Relaxed structures from a DFT study of La on Al's site near the interface of amorphous Al2O3 on amorphous InGa3Zn2O8

They can include metastable forms and reference structures, such as a clean host or a free molecule. Learned potentials proposed many of the starting structures, and made any amorphous part.

A periodic cell (Al103Ga60In20LaO316Zn40, charge +1, net moment 1 μB), relaxed in HSE06:
540
Lattice="11 11 0 -11 11 0 0 0 25.3497" pbc="T T T"
Ga -2.629 3.901 0.186
O -3.157 9.356 0.21
O 7.869 9.37 0.22
O 0.275 9.921 0.275
Ga -2.672 14.953 0.27
O 0.286 20.9 0.271
In 2.531 3.882 0.409
In 2.522 14.914 0.408
O -5.417 7.201 0.639
Zn -3.56 11.274 0.6
O 5.605 7.197 0.681
Zn 7.562 11.323 0.691
Zn -7.412 11.666 0.69
Zn 3.593 11.697 0.672
Ga -1.423 9.097 0.906
Ga -5.472 16.247 0.926
Ga 5.542 16.249 0.943
Ga -1.409 20.092 0.911
Ga 3.43 7.339 0.962
Ga 3.483 18.354 0.974
O -2.035 5.463 1.09
O 3.677 5.47 1.099
O -2.037 16.513 1.1
O 3.688 16.476 1.111
In -0.013 6.185 1.228
O 1.508 7.723 1.163
O -5.203 14.181 1.187
O 5.795 14.197 1.184
In -0.002 17.216 1.229
O 1.542 18.729 1.166
O -1.988 2.826 1.555
O -2.025 13.876 1.616
O 0.366 0.98 1.748
Zn -0.04 2.868 1.66
O -7.699 10.079 1.733
O 3.283 10.127 1.725
O 0.343 12.016 1.745
O -8.025 13.292 1.688
O 2.978 13.317 1.666
Zn -0.082 13.896 1.664
Zn -9.556 9.701 1.892
Zn 1.442 9.7 1.875
O -2.017 10.538 2.116
O 9.004 10.549 2.13
O -4.734 11.335 2.166
O 6.298 11.362 2.175
O 0.751 4.474 2.35
O -1.117 7.795 2.297
O 0.757 15.496 2.299
O -1.123 18.81 2.312
Ga -4.958 13.078 2.598
Ga 6.044 13.104 2.593
Zn -2.702 6.419 2.668
O 3.936 7.825 2.722
Zn -2.686 17.399 2.749
O -5 5.533 2.769
O -7.031 7.791 2.773
O -5.019 16.505 2.757
O -3.735 7.987 3.072
O 7.251 7.99 3.063
Ga -0.725 11.386 3.121
Zn -2.279 3.674 3.208
Ga 10.309 11.379 3.151
Ga 5.615 7.281 3.284
Zn -2.324 14.625 3.328
Ga -5.357 7.292 3.407
Ga -7.125 9.834 3.446
Ga 3.859 9.888 3.43
In -3.695 9.999 3.415
In 7.3 9.994 3.429
Ga 2.824 13.032 3.445
Ga -8.168 12.995 3.475
O 0.377 9.846 3.568
O 0.4 20.844 3.614
O -6.343 13.517 3.85
O 4.658 13.555 3.833
O 0.962 6.726 3.881
Ga -0.272 8.079 3.923
O -3.738 13.397 3.944
O 7.299 13.475 3.891
Zn -6.227 15.545 3.872
Zn 4.759 15.605 3.88
O 0.929 17.748 3.853
Ga 1.241 15.836 4.036
Ga -0.298 19.1 3.952
Ga 1.28 4.806 4.085
O -8.097 11.319 4.13
O 2.887 11.37 4.122
O -2.255 5.257 4.198
O -0.962 1.835 4.308
Zn 2.819 7.136 4.257
O -5.543 9.648 4.347
O -1.025 12.836 4.275
O -2.325 16.231 4.288
Zn 2.782 18.126 4.268
O 5.433 9.768 4.355
O 1.731 13.96 4.548
O 1.779 2.944 4.601
O 3.12 5.213 4.649
O 3.075 16.215 4.592
O -2.377 10.65 4.923
O 8.63 10.676 4.906
O -7.991 8.868 5.032
O 2.965 8.921 4.988
O 5.142 7.225 5.109
Zn 1.609 10.344 5.08
Ga 8.314 12.525 5.137
O -5.745 7.124 5.244
Zn -9.337 10.299 5.153
Ga -2.712 12.482 5.228
Ga 5.481 13.468 5.527
O -0.913 8.041 5.611
Ga -5.507 13.422 5.554
O -5.084 15.232 5.587
O 5.91 15.276 5.576
O -0.981 19.037 5.625
O 0.528 4.707 5.822
Zn -0.343 13.941 5.846
O 0.47 15.727 5.758
Ga 4.633 8.866 5.915
Zn -0.283 2.91 5.967
In -3.179 4.997 6.035
Ga -6.32 8.778 5.96
O -4.362 12.111 6.133
O 6.667 12.184 6.087
In -3.198 15.99 6.201
Zn 4.817 5.817 6.326
O -2.292 2.927 6.409
Zn -0.233 6.355 6.545
O -2.269 13.852 6.489
In 2.384 14.887 6.457
In 2.421 3.831 6.564
Zn 4.827 16.771 6.554
Zn -0.254 17.362 6.59
In -1.91 9.542 6.658
In 9.122 9.586 6.672
O 0.604 10.331 6.67
O -6.943 13.438 6.728
O 4.041 13.495 6.685
O 0.669 21.3 6.749
O 4.542 10.476 6.931
O -6.403 10.36 6.966
O -3.894 9.093 7.234
O 7.106 9.193 7.199
O -1.909 5.866 7.33
Ga -4.65 10.767 7.438
Ga 6.304 10.833 7.355
O 0.924 13.519 7.431
O -1.814 16.733 7.459
O 0.964 2.565 7.575
O 1.295 7.083 7.552
O -4.689 17.02 7.578
O 1.238 18.112 7.575
O 3.644 5.106 7.702
O 4.263 8.098 7.724
Zn 1.491 11.661 7.716
O 3.433 16.125 7.677
O -4.661 5.737 7.831
O -6.727 7.96 7.782
Ga 0.864 8.805 7.758
Zn -9.567 11.711 7.802
Ga 0.876 19.824 7.895
O -2.219 11.252 8.048
O 8.883 11.287 7.994
In 8.053 13.207 8.303
O -0.885 8.914 8.431
Ga -6.572 12.893 8.432
Ga 4.424 12.987 8.388
Zn 2.993 6.793 8.547
In -2.974 13.242 8.478
O -0.9 19.982 8.542
Ga -7.097 9.728 8.633
Ga 3.875 9.829 8.608
O 6.125 12.257 8.623
In 6.219 7.817 8.725
O -4.883 12.17 8.702
Zn 2.831 17.694 8.688
In -4.828 7.741 8.78
O -7.824 11.642 8.803
O 3.148 11.791 8.827
O 2.061 9.559 8.889
Ga -5.552 15.83 8.891
O -3.88 15.015 9.028
Zn -2.129 5.194 9.081
O -8.862 9.351 9.081
O -1.366 3.303 9.19
Ga 0.354 13.787 9.203
Zn -2.21 16.178 9.242
Ga 5.634 15.765 9.274
O 5.522 9.75 9.523
O -1.36 14.261 9.532
O 0.329 0.737 9.601
Ga 0.307 2.661 9.577
O -3.741 3.884 9.627
O -5.448 9.687 9.572
O -6.544 14.3 9.607
Ga 9.639 10.905 9.709
Ga -1.424 10.983 9.735
O 0.244 11.902 9.655
O 4.484 14.313 9.661
Ga -1.512 7.945 9.841
O 4.965 6.31 9.907
O -3.182 7.218 9.929
O 1.597 14.962 9.887
O -3.177 18.256 9.928
Ga -1.482 18.928 9.947
O 1.579 3.985 10.001
O -6.087 6.269 10.041
O -0.791 6.305 10.159
Zn 1.943 11.116 10.305
O -0.818 17.286 10.326
Zn -8.864 11.021 10.395
Zn -4.712 11.286 10.55
Zn 6.285 11.255 10.508
O 8.186 11.969 10.453
O -2.768 12.063 10.534
O 2.485 7.131 10.588
O 2.322 17.863 10.826
Ga 3.13 3.351 10.871
In 1.004 5.761 10.867
O -1.279 9.495 10.919
Ga 3.067 14.352 10.855
O -1.261 20.494 11.016
In -2.47 2.891 11.202
O 3.082 9.939 11.287
In 0.761 16.413 11.253
O -7.837 9.77 11.444
O -8.543 12.729 11.406
O -0.399 2.677 11.456
O 2.438 12.749 11.536
Zn -3.311 6.433 11.748
Ga 4.366 6.467 11.668
In -1.855 13.641 11.675
Zn -3.273 17.339 11.746
Ga 4.217 17.418 11.779
Ga 2.288 8.482 11.936
O 3.612 4.719 12.018
Ga 2.223 19.349 12.02
O -5.627 11.973 12.101
O 5.383 12.057 12.052
O -0.048 14.585 12.089
O -2.849 15.492 12.131
O 3.547 15.634 12.091
O -2.655 4.653 12.307
O -5.077 6.914 12.436
O 6.002 7.042 12.355
Zn 3.691 11.273 12.539
O 0.61 8.369 12.847
Ga -1.213 9.128 12.751
O -0.73 12.054 12.798
Ga 1.05 12.49 12.815
Ga -1.177 20.075 12.838
O 0.735 5.684 12.884
O -2.67 7.975 12.913
Zn -6.746 10.499 12.913
O -0.281 1.031 12.956
O 3.484 7.549 12.997
Ga -9.397 12.227 12.96
O -2.556 18.863 12.972
O 0.597 19.321 12.999
O 3.454 18.529 13.168
O 0.719 16.641 13.347
Ga 6.278 12.796 13.442
Ga -4.831 12.895 13.427
La -0.163 3.704 13.522
Ga 6.695 8.298 13.547
O 1.968 11.007 13.514
O 8.149 13.108 13.506
Ga -4.421 8.172 13.625
O -2.979 13.121 13.601
O 6.015 14.619 13.617
O -8.621 10.796 13.703
O -5.021 14.691 13.718
Zn 4.093 4.174 13.786
O -4.898 9.97 13.834
O 6.564 10.101 13.828
Al -3.183 15.123 13.828
Zn 4.158 15.161 13.822
Al -3.335 4.251 13.904
Al 0.147 15.059 13.863
O 1.805 2.7 13.97
Al 0.748 6.992 14.027
O 1.352 13.761 14.036
Al 0.731 18.07 14.311
O -1.349 10.005 14.352
O 9.697 10.072 14.392
Ga 9.381 11.944 14.571
Ga -1.608 11.955 14.558
O -1.484 15.036 14.585
O -3.717 5.75 14.8
Al 3.733 7.525 14.825
O -3.504 16.642 14.788
O -1.812 4.379 14.909
O 4.216 5.751 15.026
O -0.681 7.167 15.03
Al -7.269 7.528 15.03
O 2.057 6.797 15.15
O 5.791 7.652 15.11
O 3.377 9.306 15.121
O -5.518 12.383 15.144
O 5.551 12.394 15.145
O 4.166 16.707 15.096
O -5.251 7.643 15.248
Al 1.993 10.438 15.172
O -0.685 18.314 15.297
O -7.463 9.271 15.375
Al -8.791 10.426 15.424
Al -4.666 10.824 15.39
Al 6.462 10.856 15.387
O 2.055 17.823 15.395
O 3.303 14.414 15.519
O -0.565 2.118 15.63
O 3.381 3.515 15.63
Al -2.159 6.269 15.618
Al -5.11 16.825 15.641
Al -1.02 8.859 15.703
Al -2.24 17.523 15.75
Al 1.695 2.643 15.807
Al -5.212 5.857 15.806
O -3.014 11.351 15.848
O -0.477 12.896 15.844
Al 1.475 13.49 15.812
O 0.811 15.271 15.844
O 0.929 4.304 15.895
Al 2.552 5.203 15.882
O 8.061 11.41 15.944
Al 2.505 16.11 15.878
Al -1.024 20.025 15.896
O 0.626 9.588 16.03
O 2.272 11.929 16.05
O -2.602 8.07 16.108
O -8.702 12.032 16.11
O -2.695 19.271 16.113
O 0.678 20.686 16.079
Al -6.145 13.732 16.223
Al 4.792 13.7 16.215
Al -1.158 14.561 16.362
Al -1.286 3.586 16.503
O 5.816 15.135 16.538
O -5.125 15.163 16.504
O 5.739 9.807 16.563
O -5.173 9.758 16.67
Al -4.235 8.199 16.815
Al 6.635 8.242 16.768
Al 4.074 9.347 16.772
O -2.845 13.854 16.939
O -1.959 16.187 16.925
O 4.067 7.631 17.003
O -2.032 5.234 17.106
O -6.941 7.536 17.13
Al -6.804 9.274 17.139
O 8.074 13.891 17.08
O -4.234 17.409 17.173
O -4.328 6.368 17.321
Al -3.603 15.406 17.365
Al -3.698 4.46 17.485
Al -2.978 12.178 17.451
Al 8.005 12.216 17.539
O 2.64 5.355 17.627
O -8.149 10.236 17.592
O 2.878 10.17 17.632
O 2.599 16.229 17.626
O 4.353 12.9 17.678
O -6.604 12.959 17.698
O 1.614 2.613 17.819
Al 1.11 9.59 17.798
O 1.597 13.558 17.76
Al 1.123 20.635 17.835
Al 2.713 11.991 17.925
Al -8.267 12.079 17.953
O -0.62 3.478 18.218
Al 2.934 7 18.191
O -0.601 14.483 18.189
Al 2.822 17.894 18.175
O -0.732 20.139 18.187
Al 1.266 4.386 18.333
O 1.472 7.943 18.266
O -0.684 9.105 18.294
O 1.442 18.968 18.276
O -4.372 11.623 18.365
O 6.593 11.593 18.37
O -1.543 11.815 18.422
Al 1.231 15.305 18.381
O -3.984 8.531 18.544
O 6.919 8.535 18.502
O 9.457 11.856 18.478
Al -0.008 12.803 18.522
Al 0.02 1.852 18.612
O 0.172 5.751 18.608
O 0.968 11.22 18.584
O -10.053 11.25 18.622
O 0.204 16.743 18.607
Al -1.456 16.071 18.945
Al -3.679 17.828 18.946
Al -1.467 5.091 19.023
Al -3.661 6.832 19.049
Al -0.182 7.456 19.041
Al -0.196 18.447 18.994
O -3.405 15.763 19.082
O -1.935 17.863 19.084
O -3.444 4.783 19.201
Al -5.758 12.54 19.224
Al 5.18 12.519 19.236
O -1.931 6.862 19.261
O -6.312 9.345 19.396
Al -1.441 10.301 19.378
Al 9.556 10.303 19.372
Al -4.541 9.991 19.514
Al 6.449 10.033 19.459
O 4.768 9.349 19.618
O 3.444 11.905 19.687
O -7.574 11.954 19.672
O 3.567 6.804 19.801
O 3.484 17.767 19.785
O 1.965 4.295 20.079
O 6.048 6.41 20.106
O 6.004 13.888 20.143
O 1.942 15.243 20.099
O -5.002 6.442 20.152
O 8.064 10.14 20.238
O 0.546 12.914 20.233
O -4.919 13.846 20.196
O 0.558 1.929 20.307
O -2.925 10.264 20.256
Al -6.087 7.839 20.511
Al -9.917 11.177 20.507
Al 1.079 11.169 20.478
Al -4.768 15.652 20.538
Al 4.993 7.828 20.613
O -8.825 9.747 20.581
O 2.158 9.74 20.611
Al -7.132 10.483 20.637
O -5.321 11.395 20.603
Al 6.19 15.686 20.56
O -1.099 4.662 20.72
O 0.293 7.473 20.742
Al 3.838 10.431 20.697
O 5.771 11.44 20.651
O -1.128 15.73 20.671
O 0.244 18.484 20.717
O -0.472 10.379 20.812
O -0.471 21.357 20.802
Al 3.043 5.51 20.851
Al 3.006 16.477 20.856
Al 1.423 3.072 21.255
O -4.693 8.807 21.25
Al 1.383 14.01 21.26
O 4.46 4.577 21.389
O 4.434 15.58 21.401
O 6.36 8.638 21.501
Al 6.642 12.799 21.479
Al 1.799 19.161 21.527
Al 0.167 5.809 21.593
Al 1.808 8.165 21.562
Al -4.317 12.689 21.554
Al 0.132 16.813 21.556
O -7.308 8.235 21.824
O 3.695 8.259 21.871
Al 7.718 9.588 21.889
Al -3.317 9.672 21.874
O -3.744 4.86 22.044
O 1.935 6.279 21.977
O 8.319 13.336 21.954
O -2.643 13.384 21.961
O -3.727 15.889 22.038
O 1.882 17.259 21.957
Al -2.072 4.187 22.135
Al -2.054 15.226 22.104
O -9.912 11.403 22.301
O 1.095 11.457 22.273
O -8.223 13.444 22.257
O 2.765 13.456 22.267
O 0.581 4.035 22.424
O 0.481 14.972 22.394
O -7.038 10.924 22.476
O 3.99 10.936 22.496
Al -0.301 10.242 22.606
Al -0.286 21.182 22.606
O -1.853 9.113 22.726
Al -6.771 14.368 22.657
Al 4.215 14.374 22.669
O -1.806 20.038 22.713
O -1.121 6.042 22.796
O -3.923 11.15 22.754
O 5.7 13.437 22.849
O -1.139 16.956 22.831
O 7.201 11.104 22.852
O -5.296 13.432 22.862
O 0.885 8.878 23.047
O 0.909 19.832 23.035
Al -8.441 11.827 23.05
Al 2.568 11.832 23.051
O -5.908 6.419 23.344
Al -4.352 5.772 23.433
O 5.078 6.421 23.385
Al -6.721 7.919 23.434
Al -4.357 16.79 23.429
Al -1.668 7.507 23.52
Al 4.286 7.938 23.471
Al -5.569 10.828 23.481
Al 5.464 10.827 23.512
Al 8.53 12.376 23.453
Al -1.665 18.457 23.549
Al -2.241 12.752 23.575
O -1.665 3.729 23.904
O 10.017 11.476 23.882
O -0.937 11.576 23.908
O -1.676 14.607 23.943
O -3.354 7.14 23.969
O -5.5 9.136 24.015
O -3.347 18.131 24.01
Al 0.094 3.973 24.07
O 5.481 9.155 24.104
Al 0.096 14.994 24.07
O -6.888 14.471 24.421
O 4.11 14.49 24.421
O -8.019 8.042 24.614
O 2.957 8.051 24.622
O -8.839 11.559 24.708
O 2.156 11.571 24.702
O -4.3 4.609 24.823
Al 1.118 8.421 24.776
Al -5.245 13.567 24.762
Al 5.758 13.592 24.766
O -4.296 15.62 24.825
Al 1.15 19.402 24.774
O -5.814 11.826 24.918
O 5.179 11.864 24.906
O -3.431 12.937 24.876
O 7.58 12.929 24.853
O 0.973 5.145 25.026
O -0.67 7.735 24.975
Al -4.357 8.2 25.004
Al 6.656 8.208 25.044
O 0.97 16.187 24.989
O -0.644 18.713 24.977
O 0.571 2.592 25.066
O 0.592 13.634 25.084
Al 0.448 0.753 25.225
Al 0.46 11.78 25.241
